## MoMnFeZn [F-43m], -3% biaxial strain in the (001) plane
PBEsol results
crystal density: 9.479 g/cm³
mean distance to the closest neighbouring atom: 2.495 Å
shortest Mn–X distance (X in the first shell): 2.495 Å
longest Mn–neighbour distance in the first coordination sphere: 2.495 Å
out-of-plane strain ε_⊥ for the (001) orientation: 4.445 %

## LiZn2GaS4 [I-42m], (100)-plane biaxial strain: -0.8%
WC results
calculated lowest direct bandgap: 2.566 eV